Formula  Space group  System  Functional  Result  experiment
monoclinic ordered Rb₀.₅Na₀.₅PbSb  Cm  -  DFT-PBEsol  lattice parameter a 7.852 Å; unit cell dimension b 4.554 Å; c lattice constant 11.97 Å; ρ 5.946 g/cm^3; average nearest-neighbour interatomic distance 3.119 Å; mean separation ⟨d⟩ between antimony and its 3 closest neighbors 2.998 Å  -
ThSi2-type YSi2  -  Mn dopant on an Y site, 1 in 10  DFT-r2SCAN  lattice parameter a 3.938 Å; c lattice constant 14.73 Å; average bond length at the dopant site (12 nearest neighbors) 3.046 Å; relative variation of the volume per atom -0.697 %  -
tetragonal Cu₃TiZn₄  P4/mmm  manganese dopant on a copper site (MnCu) (site 2 of 3), 1-in-12 replacement  DFT-r2SCAN  lattice parameter a 3.860 Å; c lattice constant 7.049 Å; average bond length at the dopant site (12 nearest neighbors) 2.654 Å; relative variation of the volume per atom -0.674 %  -
MgNi2Cu3  P6/mmm  Li substituting for Mg, 1 in 6  DFT-r2SCAN  lattice parameter a 4.734 Å; c lattice constant 4.017 Å; average bond length at the dopant site (6 nearest neighbors) 2.759 Å; relative variation of the volume per atom -0.145 %  -
tetragonal ordered AlP₀.₂₅As₀.₅Sb₀.₂₅  I4̄2m  tin dopant on an aluminum site (SnAl), 1-in-16 replacement  DFT-r2SCAN  lattice parameter a 5.796 Å; c lattice constant 11.47 Å; average bond length at the dopant site (4 nearest neighbors) 2.686 Å; relative variation of the volume per atom 1.455 %  -
Zr3Mn3Ge2Si  P-62m  -  DFT-PBEsol  lattice parameter a 6.557 Å; c lattice constant 3.775 Å; ρ 7.229 g/cm^3; average nearest-neighbour interatomic distance 2.553 Å; min. internuclear distance 2.423 Å  -
rhombohedral Al₂Mo₅Ti  R3̄m  -  DFT-r2SCAN  lattice parameter a 4.433 Å; c lattice constant 21.70 Å  -
monoclinic AgAuCuSn  P2₁/m  -  DFT-r2SCAN  lattice parameter a 5.676 Å; unit cell dimension b 4.472 Å; c lattice constant 6.077 Å; ρ 11.45 g/cm^3; average nearest-neighbour interatomic distance 2.733 Å; angle β between the conventional lattice vectors a and c 113.6 degrees  -
cubic perovskite O₃SiSr  -  niobium dopant on a strontium site (NbSr), 1-in-7 replacement  DFT-r2SCAN  lattice parameter a 3.654 Å; average bond length at the dopant site (12 nearest neighbors) 2.571 Å; relative variation of the volume per atom -0.345 %  -
hexagonal GaTe  -  scandium dopant on a tellurium site (ScTe), 1-in-16 replacement  r2SCAN+D3(BJ)  lattice parameter a 4.039 Å; c lattice constant 16.46 Å; average bond length at the dopant site (3 nearest neighbors) 2.828 Å; relative variation of the volume per atom -4.635 %  -
orthorhombic AgGa₄Ge₃Sr₂  C222  silicon dopant on a gallium site (SiGa) (site 2 of 3), 1-in-12 replacement  DFT-r2SCAN  lattice parameter a 6.495 Å; unit cell dimension b 6.541 Å; c lattice constant 10.21 Å; average bond length at the dopant site (4 nearest neighbors) 2.563 Å; relative variation of the volume per atom -0.300 %  -
monoclinic ordered Sn₀.₁₈₇₅Si₀.₃₁₂₅Ge₀.₅  Pm  -  DFT-r2SCAN  lattice parameter a 7.057 Å; unit cell dimension b 4.068 Å; c lattice constant 13.54 Å  -
tetragonal BiClO  -  -  r2SCAN+D3(BJ)  lattice parameter a 3.891 Å; c lattice constant 7.368 Å  a = 3.892, c = 7.376 Å (tetragonal, powder, XRD)
triclinic Au₁₁PtSr  P1̄  nickel dopant on a gold site (NiAu) (next to 11 Au, 1 Pt and 1 Sr), 1-in-22 replacement  DFT-r2SCAN  lattice parameter a 5.669 Å; unit cell dimension b 7.175 Å; c lattice constant 7.220 Å; relative variation of the volume per atom -0.548 %  -
tetragonal Al₃Ru₂  I4/mmm  titanium dopant on a ruthenium site (TiRu), 1-in-10 replacement  DFT-r2SCAN  lattice parameter a 3.082 Å; c lattice constant 14.49 Å; average bond length at the dopant site (14 nearest neighbors) 2.828 Å; relative variation of the volume per atom 1.872 %  -
Sb2Se2Te  R3m  Na substituting for Sb (next to 6 Se), 1 in 14  r2SCAN+rVV10  lattice parameter a 4.093 Å; c lattice constant 29.57 Å; average bond length at the dopant site (6 nearest neighbors) 2.974 Å; relative variation of the volume per atom -1.170 %  -